First-principles data

α-quartz SiO2(0001) with 9.7 geminal silanols per nm², reaction O-H* + InMe3 → O-InMe2* + CH4 (first ligand exchange), 1.44 nm² supercell by RPBE//r2SCAN+rVV10 (remark: not checked against measurements) -> binding energy before reaction (negative if bound) 0.35 eV, net reaction energy including product desorption, from separated reactants to separated products -1.15 eV, pre-desorption reaction energy, from separated reactants to adsorbed products -1.04 eV, desorption energy of the gaseous product -0.10 eV
β-Si3N4(0001) functionalized with 6.0 NH2 and 6.0 NH per square nanometer, reaction N-H* + SiHMe3 → N-SiMe3* + H2 (first ligand exchange), cell area 1.50 nm² by HSE06-D3(BJ)//r2SCAN+rVV10 with a ωB97M-V cluster correction (remark: not checked against measurements) -> initial-state adsorption energy ΔE_ads (negative if energetically favourable) -0.40 eV, reaction energy after byproduct desorption, relative to the separated reactants -0.84 eV, pre-desorption reaction energy E_rxn (vs. separated reactants) -0.88 eV, desorption energy of the gas-phase product 0.04 eV
Si(100)-(2×1):I with one I per dimer atom, etch step (*Si)2(*SiI)SiI + HF(g) → (*Si)2SiIF + *SiHI (HF breaking the Si-Si dimer bond), cell area 1.18 nm² by r2SCAN+rVV10 (remark: not checked against measurements; includes the strain of a crowded layer) -> binding energy of the reactant to the surface (negative if bound) -0.24 eV, E_rxn (product minus isolated reactants) 0.21 eV